## (1 1 0) chalcopyrite AgInSe2 surface in I-42d, tetragonal, t_film = 4.3 Å
SCAN results
ionization energy: 6.13 eV

## tetragonal TaMnIrRh in I-4m2, tetragonal, neutral Mn_Rh, 32-atom supercell, referenced to the pure elements
r2SCAN results
remark: doubtful: it relaxed to a cell whose proportions differ from the given one's by over 8%
defect formation energy: 1.27 eV

## cubic V3W5 in Im-3m, cubic, Mo_W (next to 8 W), 1 of 20 replaced
PBEsol results
density of states within about 0.4 eV of the Fermi level: 0.620 states/eV per atom

## orthorhombic Ba2SnPbRh2Ge4 in Amm2, orthorhombic
r2SCAN results
bulk modulus: 77 GPa

## MgTi4N5 in Immm
EV93 results
computed band gap: 0.00 eV

## cubic Fe13Ge3 in Pm-3m, cubic, Au_Fe (site 2 of 4), 1 of 26 replaced
PBEsol results
substitution energy: 0.87 eV

## orthorhombic NaTaO3 in Cmcm, orthorhombic, neutral V_O (site 3 of 3), 40-atom supercell, referenced to the pure elements
SevenNet-0 (machine-learned potential) results
defect formation energy: 5.55 eV

## (1 1 0) tetragonal MgFe4Rh5 surface in P4/mmm, tetragonal, t_film = 8.4 Å
HSE06 results
work function: 4.50 eV